Calculated properties

crystal, symmetry, method, remark, formation enthalpy [eV per atom]
yttrium carbide YC12, "Fm-3m, No. 225", r2SCAN meta-GGA, -, 2.0
C2H8CdI2N4Se2, P21/c, PBEsol+D3(BJ), doubtful: it includes the strain energy of another functional's geometry, -0.4
magnesium mercury zinc selenide MgHg2Zn3Se6, "Cm, No. 8", DFT-LDA, doubtful: it includes the strain energy of another functional's geometry, -0.6
Y-Zr-Au-Zn compound YZr2Au4Zn, "R-3m, No. 166", GGA-PBEsol, -, -0.5